1. cubic N1 Sr3 Tl1 in Pm-3m, no. 221: r2SCAN, for the best-conducting or the mean polarisation energy of the first plasmon for the polarisation of highest conductivity or averaged over polarisations 6.72 eV
2. orthorhombic I1 Na1 Tl1 in Cmcm, no. 63: r2SCAN+rVV10, for the best-conducting or the mean polarisation energy of the first plasmon for the polarisation of highest conductivity or averaged over polarisations 2.97 eV
3. hexagonal Ra1 Zn2 in P6/mmm, no. 191: r2SCAN, for the best-conducting or the mean polarisation energy of the first plasmon for the polarisation of highest conductivity or averaged over polarisations 7.29 eV
4. trigonal Os2 Pt1 Zr3 in P-3m1, no. 164: r2SCAN, for the best-conducting or the mean polarisation energy of the first plasmon for the polarisation of highest conductivity or averaged over polarisations 13.96 eV
5. orthorhombic Ba1 In2 Te1 in Cmcm, no. 63: r2SCAN+rVV10, for the best-conducting or the mean polarisation energy of the first plasmon for the polarisation of highest conductivity or averaged over polarisations 10.90 eV
6. Ba4Cd21Te5 in P321, wavelength: 633, thickness: 10: r2SCAN+rVV10, for the best-conducting or the mean polarisation (remark: above a zero of ε1 at 1.03 eV that is too damped to count) energy of the first plasmon for the polarisation of highest conductivity or averaged over polarisations 10.02 eV
7. orthorhombic titanium sesquioxide (Ti2O3) in Immm, no. 71: r2SCAN+rVV10, for the best-conducting or the mean polarisation energy of the first plasmon for the polarisation of highest conductivity or averaged over polarisations 2.75 eV
8. orthorhombic Ga1 Pd2 Sb1 in Pmn2_1, no. 31: r2SCAN, for the best-conducting or the mean polarisation energy of the first plasmon for the polarisation of highest conductivity or averaged over polarisations 14.99 eV
9. tetragonal Cu3 Ga8 Pt1 in P4/mmm, no. 123, wavelength: 532, thickness: 10: r2SCAN, for the best-conducting or the mean polarisation energy of the first plasmon for the polarisation of highest conductivity or averaged over polarisations 15.02 eV
10. trigonal Cu1 Li3 Zn5 in P-3m1, no. 164: r2SCAN, for the best-conducting or the mean polarisation energy of the first plasmon for the polarisation of highest conductivity or averaged over polarisations 11.89 eV
11. tetragonal Ba1 Nb2 O6 Sr1 in P4/mmm, no. 123: r2SCAN, for the best-conducting or the mean polarisation energy of the first plasmon for the polarisation of highest conductivity or averaged over polarisations 2.17 eV
12. CaPd in Cmcm: r2SCAN, for the best-conducting or the mean polarisation energy of the first plasmon for the polarisation of highest conductivity or averaged over polarisations 6.87 eV
13. LiAcBi2Te in P4/nmm, wavelength: 633, thickness: 10: r2SCAN, for the best-conducting or the mean polarisation energy of the first plasmon for the polarisation of highest conductivity or averaged over polarisations 14.22 eV
14. trigonal Na1 Nb2 Te4 in P3m1, no. 156: r2SCAN, for the best-conducting or the mean polarisation energy of the first plasmon for the polarisation of highest conductivity or averaged over polarisations 0.60 eV
15. tetragonal Bi4 Hg3 Na2 Pb1 in P4/mmm, no. 123: r2SCAN+rVV10, for the best-conducting or the mean polarisation energy of the first plasmon for the polarisation of highest conductivity or averaged over polarisations 11.09 eV
16. cubic In4 Pd3 Pt1 in Im-3m, no. 229: r2SCAN, for the best-conducting or the mean polarisation (remark: above a zero of ε1 at 3.94 eV that is too damped to count) energy of the first plasmon for the polarisation of highest conductivity or averaged over polarisations 11.57 eV
17. trigonal F2 Na3 Sb1 in P-3m1, no. 164, wavelength: 633, thickness: 10: r2SCAN, for the best-conducting or the mean polarisation energy of the first plasmon for the polarisation of highest conductivity or averaged over polarisations 1.89 eV, photon energy at which the imaginary part of the interband dielectric function reaches 1 (highest-conductivity polarization or polarization average) 1.89 eV
18. 1T-Nb2CS2 in P-3m1: r2SCAN+rVV10, for the best-conducting or the mean polarisation energy of the first plasmon for the polarisation of highest conductivity or averaged over polarisations 22.11 eV
19. orthorhombic copper(II) telluride (CuTe) in Cmcm, no. 63: r2SCAN, for the best-conducting or the mean polarisation (remark: above a zero of ε1 at 1.74 eV that is too damped to count) energy of the first plasmon for the polarisation of highest conductivity or averaged over polarisations 15.91 eV
20. hexagonal Al1 Cu1 Li1 in P6_3/mmc, no. 194: r2SCAN, for the best-conducting or the mean polarisation energy of the first plasmon for the polarisation of highest conductivity or averaged over polarisations 14.12 eV
21. hexagonal zirconium trichloride (ZrCl3) in P6_3/mcm, no. 193, wavelength: 633, thickness: 10: r2SCAN, for the best-conducting or the mean polarisation energy of the first plasmon for the polarisation of highest conductivity or averaged over polarisations 2.38 eV, photon energy at which the imaginary part of the interband dielectric function reaches 1 (highest-conductivity polarization or polarization average) 0.39 eV
22. trigonal Sb1 Te2 in P-3m1, no. 164, wavelength: 250, thickness: 10: PBEsol, for the best-conducting or the mean polarisation energy of the first plasmon for the polarisation of highest conductivity or averaged over polarisations 5.23 eV
23. cubic Al2 Li1 Rh1 in Fm-3m, no. 225, wavelength: 633, thickness: 10: PBEsol, for the best-conducting or the mean polarisation (remark: above a zero of ε1 at 2.20 eV that is too damped to count) energy of the first plasmon for the polarisation of highest conductivity or averaged over polarisations 18.17 eV
24. ThSi2 in P6/mmm: r2SCAN, for the best-conducting or the mean polarisation (remark: above a zero of ε1 at 3.50 eV that is too damped to count) energy of the first plasmon for the polarisation of highest conductivity or averaged over polarisations 15.60 eV